Computed values

adsorbed N₂ on Ru(101̄5) with preadsorbed NH at 8.9 per nm², cell cross-section 1.35 nm^2; rev-vdW-DF2; net Bader charge of the adsorbate: -0.35 e; ΔWF on adsorption: 0.15 eV; highest harmonic vibrational frequency of the adsorbate: 2045 cm⁻¹
SiH2Cl2 adsorbed on Ni/Si-terminated NiSi(111) precovered with 6.9 Cl per nm², 1.16 nm² cell; rev-vdW-DF2; net Bader charge of the adsorbate: -0.01 e; ΔWF on adsorption: 0.17 eV; highest harmonic vibrational frequency of the adsorbate: 2217 cm⁻¹
CH₃ adsorbed on Co/Si-terminated CoSi(100) precovered with 1.3 iPr-amd per nm², 1.56 nm² cell, iPr-amd: N,N'-diisopropylacetamidinate; rev-vdW-DF2; net Bader charge of the adsorbate: -0.67 e; ΔWF on adsorption: -0.12 eV; highest harmonic vibrational frequency of the adsorbate: 3057 cm⁻¹
C₂H₅ adsorbate on Rh(111) precovered with ethylcyclopentadienyl at an areal density of 1.9 nm⁻², cell cross-section 1.57 nm^2; rev-vdW-DF2; net Bader charge of the adsorbate: -0.16 e; ΔWF on adsorption: 0.03 eV; highest harmonic vibrational frequency of the adsorbate: 2964 cm⁻¹
H2O adsorbed on Ir(111) precovered with 1.9 (Cp) per nm², 1.61 nm² cell; rev-vdW-DF2 (remark: the layer rearranges into a lower form than its reference); net Bader charge of the adsorbate: 0.02 e; ΔWF on adsorption: -0.07 eV; highest harmonic vibrational frequency of the adsorbate: 3541 cm⁻¹
CH₃CC adsorbed on the ZrAl₃(110) surface, D0₂₃ structure, Al-terminated; rev-vdW-DF2; net Bader charge of the adsorbate: -2.24 e; adsorbate-induced work function change, one adsorbate per 1.47 nm²: -0.15 eV; highest harmonic vibrational frequency of the adsorbate: 2985 cm⁻¹
MgCp2 adsorbed on α-cristobalite SiO2(101) with 4.9 F per nm², coverage 0.61 × 10¹⁴ cm⁻², molecular state; r²SCAN+rVV10; net Bader charge of the adsorbate: 0.03 e; VL shift upon adsorption: -0.14 eV
SiH3SiH2 adsorbed on Si-terminated C54-TiSi2(111) precovered with 3.9 (Cp) per nm², cell cross-section 1.82 nm^2; rev-vdW-DF2 (remark: the surface itself rearranges; the layer has a lower arrangement that the search missed); net Bader charge of the adsorbate: -0.10 e; ΔWF on adsorption: -0.12 eV; highest harmonic vibrational frequency of the adsorbate: 2200 cm⁻¹
SiMe4 adsorbed on bare MgO(100), coverage 0.71 × 10¹⁴ cm⁻², molecular state; r²SCAN+rVV10; net Bader charge of the adsorbate: -0.05 e; VL shift upon adsorption: -0.11 eV
N₂ on Si-precovered (15.6 nm⁻²), Si-terminated NbSi₂(101̄2), cell cross-section 1.53 nm^2; rev-vdW-DF2 (remark: the surface itself rearranges; the layer rearranges into a lower form than its reference; an adsorbed state may be short-lived; the layer has a lower arrangement that the search missed; the layer is metastable); net Bader charge of the adsorbate: -0.04 e; ΔWF on adsorption: 0.03 eV; highest harmonic vibrational frequency of the adsorbate: 2333 cm⁻¹
Ni(CO)* on Al/Ni-terminated NiAl(110) precovered with 4.3 Al(CH₃)/nm², cell cross-section 0.94 nm^2; rev-vdW-DF2; net Bader charge of the adsorbate: -2.27 e; ΔWF on adsorption: 0.60 eV; highest harmonic vibrational frequency of the adsorbate: 1964 cm⁻¹
Mo((CH3)3CN)2(CH3NCH2)(N(CH3)2) adsorbed on Mo/Si-terminated tetragonal MoSi2(110); rev-vdW-DF2; net Bader charge of the adsorbate: -0.78 e; adsorbate-induced work function change, one adsorbate per 1.61 nm²: -0.76 eV; highest harmonic vibrational frequency of the adsorbate: 3060 cm⁻¹
adsorbed Cl atom on the Si-terminated Mo₃Si(110) surface precovered with 5.9 O atoms/nm², cell cross-section 1.35 nm^2; rev-vdW-DF2; net Bader charge of the adsorbate: -0.72 e; ΔWF on adsorption: 0.20 eV; highest harmonic vibrational frequency of the adsorbate: 317 cm⁻¹
MoBr₄ adsorbed on Al-precovered Mo(110) with 14.3 Al atoms per nm², cell cross-section 1.12 nm^2; rev-vdW-DF2 (remark: it may split as it lands); net Bader charge of the adsorbate: -2.89 e; ΔWF on adsorption: 0.13 eV; highest harmonic vibrational frequency of the adsorbate: 221 cm⁻¹
Pt adatom on Si-terminated PtSi(011) (axes b < a < c) at an Si precoverage of 10.1 nm⁻², cell cross-section 1.58 nm^2; rev-vdW-DF2 (remark: the surface itself rearranges); net Bader charge of the adsorbate: -1.16 e; ΔWF on adsorption: 0.07 eV; highest harmonic vibrational frequency of the adsorbate: 133 cm⁻¹
EtOH adsorbed on bare Nb(110), coverage 0.81 per nm², intact; r²SCAN+rVV10 (remark: at best metastable, as a reacted form is lower in r2SCAN+rVV10); net Bader charge of the adsorbate: -0.09 e; adsorbate-induced work-function shift, Δφ: -0.85 eV
Ni(CH3NC(CH3)NCH2)(Me-amd) adsorbed on Al-terminated Ni2Al3(10-11), Me-amd: N,N'-dimethylacetamidinate; rev-vdW-DF2; net Bader charge of the adsorbate: -4.76 e; adsorbate-induced work function change, one adsorbate per 1.93 nm²: -0.44 eV; highest harmonic vibrational frequency of the adsorbate: 3054 cm⁻¹
SiH2I2 adsorbed on Si-terminated IrSi(011) (axes b < a < c) precovered with 2.5 CH2CHCH2 per nm², cell cross-section 1.57 nm^2; rev-vdW-DF2 (remark: it may split as it lands); net Bader charge of the adsorbate: 0.01 e; ΔWF on adsorption: 0.16 eV; highest harmonic vibrational frequency of the adsorbate: 2185 cm⁻¹
SiH₃SiH₂ on Si-terminated Mo₅Si₃(110); rev-vdW-DF2; net Bader charge of the adsorbate: -0.18 e; adsorbate-induced work function change, one adsorbate per 1.01 nm²: -0.17 eV
AlH(dmap) adsorbed on Ni(111), dmap: 1-dimethylamino-2-propoxide; rev-vdW-DF2 (remark: some starts fell apart, so it may be short-lived); net Bader charge of the adsorbate: 0.59 e; adsorbate-induced work function change, one adsorbate per 0.85 nm²: -2.12 eV; highest harmonic vibrational frequency of the adsorbate: 3056 cm⁻¹
Zr(NEtMe)4 adsorbed on 4H-SiC(0001), with one H on each top Si atom, coverage 0.64 × 10¹⁴ cm⁻², molecular state; r²SCAN+rVV10; net Bader charge of the adsorbate: -0.02 e; VL shift upon adsorption: -0.01 eV
Al(CH3CH(CH2)CH3)(hfac) adsorbed on Al/Cu-terminated η2-CuAl(001) (axes b < c < a), hfac: hexafluoroacetylacetonate; rev-vdW-DF2; net Bader charge of the adsorbate: -1.25 e; adsorbate-induced work function change, one adsorbate per 1.48 nm²: 0.22 eV; highest harmonic vibrational frequency of the adsorbate: 3099 cm⁻¹
SiH₂F adsorbed on the Si-terminated HfSi(210) surface (b < c < a); rev-vdW-DF2; net Bader charge of the adsorbate: -0.58 e; adsorbate-induced work function change, one adsorbate per 1.07 nm²: 0.22 eV; highest harmonic vibrational frequency of the adsorbate: 1655 cm⁻¹
W(CO)₆ on pristine rutile-type SnO₂(110), coverage 0.78 × 10¹⁴ cm⁻², molecular state; r²SCAN+rVV10; net Bader charge of the adsorbate: 0.04 e; VL shift upon adsorption: -1.06 eV
RuCp2 adsorbed on AlN(10-10), with one F on each top Al and one H on each top N, coverage 1.08 × 10¹⁴ cm⁻², molecular state; r²SCAN+rVV10; net Bader charge of the adsorbate: 0.04 e; VL shift upon adsorption: -0.38 eV
AlCl₃ on Al/Rh-terminated RhAl(110) in the presence of preadsorbed chlorine (5.9 × 10¹⁴ atoms/cm²), cell cross-section 1.01 nm^2; rev-vdW-DF2 (remark: an adsorbed state may be short-lived); net Bader charge of the adsorbate: -0.23 e; ΔWF on adsorption: 0.30 eV; highest harmonic vibrational frequency of the adsorbate: 517 cm⁻¹
Co(CO)₄ adsorbed on a silicon-terminated CoSi₂(111) slab precovered with 8.1 chlorine atoms per nm², cell cross-section 1.12 nm^2; rev-vdW-DF2 (remark: the surface itself rearranges); net Bader charge of the adsorbate: 0.01 e; ΔWF on adsorption: 0.11 eV; highest harmonic vibrational frequency of the adsorbate: 2055 cm⁻¹
HCHO adsorbed on Si-terminated NiSi2(111) precovered with 15.6 Si per nm², 1.15 nm² cell; rev-vdW-DF2 (remark: the surface itself rearranges; the layer rearranges into a lower form than its reference); net Bader charge of the adsorbate: -1.36 e; ΔWF on adsorption: -0.21 eV; highest harmonic vibrational frequency of the adsorbate: 2982 cm⁻¹
BCl₃ adsorbed on the clean Au(111) surface, coverage 0.86 × 10¹⁴ cm⁻², molecular state; r²SCAN+rVV10 (remark: the real surface's reconstruction is left out); net Bader charge of the adsorbate: 0.00 e; adsorbate-induced work-function shift, Δφ: -0.26 eV
SiH₃* on Si-terminated RhSi(011) (MnP prototype, b < a < c) at a preadsorbed Rh coverage of 20.2 nm⁻², cell cross-section 1.58 nm^2; rev-vdW-DF2; net Bader charge of the adsorbate: 0.52 e; ΔWF on adsorption: -0.05 eV; highest harmonic vibrational frequency of the adsorbate: 2116 cm⁻¹
Si(OEt)4 adsorbed on bare Pd(111), coverage 0.95 per nm², intact; r²SCAN+rVV10; net Bader charge of the adsorbate: -0.02 e; adsorbate-induced work-function shift, Δφ: -1.72 eV
SiH* on Si/Ti-terminated Ti₅Si₃(0001); rev-vdW-DF2 (remark: the program warned about an electronic state); net Bader charge of the adsorbate: -0.73 e; adsorbate-induced work function change, one adsorbate per 1.44 nm²: 0.08 eV; highest harmonic vibrational frequency of the adsorbate: 1745 cm⁻¹